r2SCAN meta-GGA run on Hg2NbF6 (P-31m), neutral Hg vacancy, 27-atom cell, from the pure elements (remark: doubtful) finished: E_f = 0.4 eV
DFT (PBEsol) run on Au4Cu (I4/mmm), neutral Au-on-Cu antisite defect, 25-atom cell, Au-rich finished: E_f = 0.2 eV
DFT-LDA run on La2SnI2 (P-3m1), neutral interstitial Ar atom, 35-atom cell, from the pure elements (remark: doubtful: it includes the strain energy of another functional's geometry) finished: E_f = 0.4 eV
DFT (PBEsol) run on Sr3CaAl8 (P3m1), neutral Sr vacancy (next to 12 Al and 4 Sr), 36-atom cell, from the pure elements finished: E_f = 1.9 eV
DFT (PBEsol) run on GaAl2As3 (Pm), neutral As vacancy (site 1 of 6), 24-atom cell, from the pure elements (remark: doubtful) finished: E_f = 3.2 eV
MACE-MPA-0 (machine-learned potential) run on Ga5AlN4As2 (Cm), neutral Ga vacancy (site 3 of 5), 36-atom cell, from the pure elements finished: E_f = 2.4 eV
HSE06 hybrid DFT run on Sc3In3Al2N8 (P3m1), neutral Sc-on-Al antisite (site 1 of 2), 32-atom cell, from the pure elements finished: E_f = -0.6 eV
r2SCAN-L run on BaLaTi2O5 (P4/mmm), neutral Ti-on-La antisite defect, 36-atom cell, from the pure elements (remark: doubtful: it includes the strain energy of another functional's geometry) finished: E_f = 3.4 eV
r2SCAN+rVV10 run on Ga6NPAs4 (Cm), neutral Ga vacancy (site 4 of 6), 36-atom cell, from the pure elements finished: E_f = 3.7 eV
HSE06 hybrid DFT run on Ag2TeS2Se (Cc), neutral S-on-Se antisite defect, 48-atom cell, from the pure elements (remark: doubtful: it includes the strain energy of another functional's geometry) finished: E_f = 0.1 eV
MS-B86bl run on ZrMoN2 (P-6m2), neutral N vacancy (next to 2 Mo and 3 Zr), 32-atom cell, from the pure elements (remark: doubtful: it includes the strain energy of another functional's geometry) finished: E_f = 1.4 eV
SCAN+rVV10 run on GaAl5As4Sb2 (P3m1), neutral Sb vacancy (site 1 of 2), 48-atom cell, from the pure elements (remark: doubtful: it includes the strain energy of another functional's geometry) finished: E_f = 3.1 eV